{"formula": "near-interface Si dangling bond with one Ge and two Si back-bonds at SiO2-covered Si0.5Ge0.5(001) strained to Si", "case": "0.8 Å into the Si0.5Ge0.5 from interface 2, total charge 0, reaction: Si• + HF → Si-F + H", "xc": "HISS", "remark": "one path at one site in one model; the bonds that change differ from those named; the released atom ends up bonded, not free; not checked against measurements", "E_a,fwd [eV]": 1.49, "reverse activation energy [eV]": 2.17, "reaction energy [eV]": -0.68}
{"formula": "SiO2/Si(001) (model 3)", "case": "Si dangling bond (backed by three Si, a centre of the Pb family) near the interface, 0.9 Å into the Si from interface 1, total charge 0, reaction: Si• + H2 → Si-H + H", "xc": "LC-ωPBE", "remark": "one path at one site in one model; the released atom ends up bonded, not free; the same calculation in HSE06 missed its lab check", "E_a,fwd [eV]": 1.02, "reverse activation energy [eV]": 0.41, "reaction energy [eV]": 0.61}
{"formula": "V_O near the a-HfO2/a-SiO2 interface", "case": "0.6 Å into the amorphous HfO2 from interface 2, total charge +1, reaction: H in the O vacancy → the vacancy + H on a nearby anion", "xc": "DFT-r2SCAN", "remark": "one path at one site in one model; an end point may not be fully relaxed; more than one step, with one saddle converged; the path dips below its start; not checked against measurements", "E_a,fwd [eV]": 1.97}
{"formula": "O dangling bond (backed by one Hf) near the interface of amorphous HfO2 on monolayer WSe2", "case": "1.2 Å into the amorphous HfO2 from interface 1, total charge 0, reaction: O-H + H′2 → O-H′ + HH′", "xc": "r²SCAN+rVV10", "remark": "one path at one site in one model; more than one step, with one saddle converged; not checked against measurements", "E_a,fwd [eV]": 0.75, "reverse activation energy [eV]": 0.75}
{"formula": "a Si dangling bond (backed by three Si) near the interface of Si2N2O on Si(001)", "case": "1.0 Å into the Si from interface 2, total charge 0, reaction: Si• + HF → Si-F + H", "xc": "DFT-HSE06", "remark": "one path at one site in one model; a route with other bond changes is lower; the released atom ends up bonded, not free; an end point may not be fully relaxed; not checked against measurements", "E_a,fwd [eV]": 1.07, "reverse activation energy [eV]": 1.52}
{"formula": "silicon dangling bond backed by one germanium, one oxygen and one silicon atom near the interface of HfO2/SiO2 on Si0.5Ge0.5(001) strained to the silicon lattice", "case": "0.4 Å into the Si0.5Ge0.5 from interface 4, the lower (001) face of Si0.5Ge0.5 against SiO2, total charge 0, reaction: Si-H → bare Si + H in a nearby bond", "xc": "DFT-r2SCAN", "remark": "one path at one site in one model; the bonds that change differ from those named; the same calculation in HSE06 missed its lab check", "E_a,fwd [eV]": 2.75, "reverse activation energy [eV]": 1.04, "reaction energy [eV]": 1.72}
{"formula": "V_O near the a-HfO2/a-In2O3 interface", "case": "0.6 Å into the amorphous In2O3 from interface 1, total charge +1, reaction: H in the O vacancy → the vacancy + H on a nearby anion", "xc": "DFT-HSE06", "remark": "one path at one site in one model; an end point may not be fully relaxed; not checked against measurements", "E_a,fwd [eV]": 1.17}
{"formula": "an O vacancy near the interface of amorphous SiO2 on monolayer MoS2", "case": "2.5 Å into the amorphous SiO2 from interface 1, total charge 0, reaction: Si-Si + HF → Si-F + H-Si", "xc": "HSE06+D3(BJ)", "remark": "one path at one site in one model; not checked against measurements", "E_a,fwd [eV]": 1.07, "reverse activation energy [eV]": 3.73, "reaction energy [eV]": -2.66}
{"formula": "near-interface Si dangling bond (back bonds: 2 Si, 1 O) in a HfO2/SiO2/Si(001) stack", "case": "0.5 Å into the Si from interface 4, the lower (001) face of Si against SiO2, total charge +1, reaction: Si-H + H in a bond of the channel → bare Si + H2", "xc": "DFT-HSE06", "remark": "one path at one site in one model; this method missed its lab check", "E_a,fwd [eV]": 1.23, "reverse activation energy [eV]": 0.85, "reaction energy [eV]": 0.38}
{"formula": "intact Zn–O bond near the amorphous HfO2/amorphous InGa3Zn2O8 interface", "case": "0.3 Å into the amorphous HfO2 from interface 1, total charge 0, reaction: Zn-O + H2 → Zn-H + H-O", "xc": "RPBE", "remark": "one path at one site in one model; the bonds that change differ from those named; not checked against measurements", "E_a,fwd [eV]": 0.05}
{"formula": "V_O near the a-Al2O3/a-In3GaZn2O8 interface", "case": "0.4 Å into the amorphous Al2O3 from interface 1, total charge +2, reaction: H in the O vacancy + H on a nearby anion → the vacancy + H2", "xc": "DFT-r2SCAN", "remark": "one path at one site in one model; may include a change elsewhere in the stack; not checked against measurements", "E_a,fwd [eV]": 0.96, "reverse activation energy [eV]": 1.32, "reaction energy [eV]": -0.36}
{"formula": "V_O near the a-HfO2/a-InGaZnO4 interface", "case": "0.8 Å into the amorphous InGaZnO4 from interface 1, total charge +2, reaction: H in the O vacancy + H on a nearby anion → the vacancy + H2", "xc": "DFT-r2SCAN", "remark": "one path at one site in one model; not checked against measurements", "E_a,fwd [eV]": 1.43, "reverse activation energy [eV]": 0.49, "reaction energy [eV]": 0.94}
{"formula": "Si2=N• dangling bond near the Si3N4/polar GaN interfaces", "case": "5.2 Å into the amorphous Si3N4 from interface 1, the Ga face, (0001), of GaN against Si3N4, total charge 0, reaction: N• + H2 → N-H + H", "xc": "RPBE", "remark": "one path at one site in one model; not checked against measurements", "E_a,fwd [eV]": 0.50, "reverse activation energy [eV]": 0.56, "reaction energy [eV]": -0.06}
{"formula": "V_O near the a-Al2O3/a-InGa3Zn2O8 interface", "case": "1.1 Å into the amorphous InGa3Zn2O8 from interface 1, total charge 0, reaction: the O vacancy + H2 → 2 H on its cations", "xc": "r²SCAN+rVV10", "remark": "one path at one site in one model; not checked against measurements", "E_a,fwd [eV]": 0.57, "reverse activation energy [eV]": 1.40, "reaction energy [eV]": -0.83}
{"formula": "near-interface Si dangling bond backed by three Si, HfO2 on Si(001)", "case": "0.7 Å into the Si from interface 2, the lower (001) face of Si against HfO2, total charge 0, reaction: Si• + H2O → Si-OH + H", "xc": "DFT-HSE06", "remark": "one path at one site in one model; the molecule starts bonded to another atom; the released atom ends up bonded, not free; an end point may not be fully relaxed; more than one step, with one saddle converged; not checked against measurements", "E_a,fwd [eV]": 0.31}
{"formula": "gallium dangling bond back-bonded to three nitrogen atoms near the interface of SiO2 on polar Al0.25Ga0.75N faces", "case": "0.6 Å into the Al0.25Ga0.75N from interface 1, the metal face, (0001), of Al0.25Ga0.75N against SiO2, total charge +1, reaction: Ga-H + H on an anion → bare Ga + H2", "xc": "HISS", "remark": "one path at one site in one model; the reactants have a lower arrangement; not checked against measurements", "E_a,fwd [eV]": 0.46, "reaction energy [eV]": 0.30}
{"formula": "V_O near the a-HfO2/a-InGaZn4O7 interface", "case": "2.0 Å into the amorphous InGaZn4O7 from interface 2, total charge +1, reaction: H in the O vacancy → the vacancy + H on a nearby anion", "xc": "DFT-r2SCAN", "remark": "one path at one site in one model; may include a change elsewhere in the stack; not checked against measurements", "E_a,fwd [eV]": 1.83, "reverse activation energy [eV]": 1.50, "reaction energy [eV]": 0.33}
{"formula": "dangling bond of a carbon antisite (top-layer silicon site, bonded to three carbon atoms) near the polar-face 4H-SiC–SiO2 interface of model 4", "case": "0.9 Å into the 4H-SiC from interface 1, the Si face, (0001), of 4H-SiC against SiO2, total charge -1, reaction: C-H + H in a bond of the channel → bare C + H2", "xc": "HISS", "remark": "one path at one site in one model; the bonds that change differ from those named; the same calculation in HSE06 missed its lab check", "E_a,fwd [eV]": 1.97, "reverse activation energy [eV]": 0.47, "reaction energy [eV]": 1.51}
{"formula": "a regular Si-O bond near the interface of amorphous La2O3 on amorphous SiO2", "case": "2.7 Å into the amorphous SiO2 from interface 1, total charge 0, reaction: Si-O + H2O → Si-OH + H-O", "xc": "HISS", "remark": "one path at one site in one model; more than one step, with one saddle converged; not checked against measurements", "E_a,fwd [eV]": 0.04, "reverse activation energy [eV]": 1.85}
{"formula": "normal Si-Si linkage near the interface of Si-lattice-matched strained Si0.75Ge0.25(001) with SiO2", "case": "1.6 Å into the Si0.75Ge0.25 from interface 1, total charge 0, reaction: Si-Si + H2 → Si-H + H-Si", "xc": "RPBE", "remark": "one path at one site in one model; the reactants have a lower arrangement; not checked against measurements", "E_a,fwd [eV]": 1.45, "reaction energy [eV]": 0.08}
{"formula": "V_O defect in the interface region of Al2O3 on Al0.25Ga0.75N(0001)", "case": "1.1 Å into the amorphous Al2O3 from interface 1, the Ga face, (0001), of Al0.25Ga0.75N against Al2O3, total charge +1, reaction: H in the O vacancy → the vacancy + H on a nearby anion", "xc": "DFT-r2SCAN", "remark": "one path at one site in one model; not checked against measurements", "E_a,fwd [eV]": 2.38}
{"formula": "N dangling bond (backed by two Si) near the interface of Si4O5N2 on Si(001)", "case": "4.6 Å into the amorphous Si4O5N2 from interface 2, total charge 0, reaction: N-H + H′2 → N-H′ + HH′", "xc": "r²SCAN+rVV10", "remark": "one path at one site in one model; the reactants have a lower arrangement; not checked against measurements", "E_a,fwd [eV]": 3.06, "reaction energy [eV]": 0.00}
{"formula": "near-interface Ge dangling bond with three O back-bonds at GeO2/Ge(001)", "case": "3.7 Å into the amorphous GeO2 from interface 2, total charge 0, reaction: Ge-H + H′2 → Ge-H′ + HH′", "xc": "DFT-r2SCAN", "remark": "one path at one site in one model; not checked against measurements", "E_a,fwd [eV]": 3.16}
{"formula": "Si dangling bond with two Ge back bonds and one O back bond near the interface between a HfO2/SiO2 stack and Si0.75Ge0.25(001) strained to the Si lattice constant", "case": "0.4 Å into the Si0.75Ge0.25 from interface 4, the lower (001) face of Si0.75Ge0.25 against SiO2, total charge 0, reaction: Si-F + H2O → Si-OH + HF", "xc": "RPBE", "remark": "one path at one site in one model; not checked against measurements", "E_a,fwd [eV]": 2.40, "reverse activation energy [eV]": 0.43, "reaction energy [eV]": 1.97}